Calculated properties

Task: estimate the DFT-LDA result for BaMnOsO6 (space group P-31m).
Answer: net spin moment 0.24 μB per atom

Q: What does SCAN+rVV10 give for Fe2Pt2PdNi (space group P4mm)?
A: The net spin moment is 1.37 μB per atom.